zavaritskite (bismuthyl fluoride) [P4/nmm]; an optimally tuned hybrid (PBE-based); tuned share of exact exchange at short range 18.6 %; spread of the Wannier function that it's tuned on 2.35 Å²